Simulation summary

With rMS-RPBEl, we obtain for CsK2Rb2F5 (C2/m) (remark: doubtful: it includes the strain energy of another functional's geometry) an E_form of -2.50 eV per atom.
With DFT (r2SCAN), we obtain for rhombohedral AlAs5Ga3In (R3m, no. 160) an electron band mass of 0.05 m₀.
With PET-OMAD-S (machine-learned potential), we obtain for ZrNbAs (P4/nmm) an E_form of -0.87 eV per atom.
Calculations on orthorhombic AlCuSc2 (Amm2, no. 38) with DFT (r2SCAN) yield an atomic volume of 19.0 Å³ per atom.
With DFT-PBEsol, we obtain for tetragonal LuRu2Si2Y (P4mm, no. 99) a lowest Γ-point phonon frequency excluding acoustic modes (imaginary reported as negative) of 103.0 cm-1, a ρph(300 K) in the ab plane of 40.60 μΩ-cm, a c-axis resistivity due to electron-phonon scattering at 300 K of 38.30 μΩ-cm, a λ of 0.385 and an electron MFP at 300 K of 4.174 nm.
With hybrid DFT (HSE06), we obtain for rhombohedral F2Lu2OSe (R-3m, no. 166) (+2% biaxial strain in the (11-20) plane, other dimensions held) a theoretical bandgap energy of 3.56 eV.
Calculations on LiBa2AgBr6 (R3) with DFT-PBEsol yield an electron band mass of 0.34 m₀.
With rVV10, we obtain for monoclinic F8Sn2Zr (C2/m, no. 12) (+1.2% biaxial strain in the (001) plane) an atomic volume of 17.3 Å³ per atom.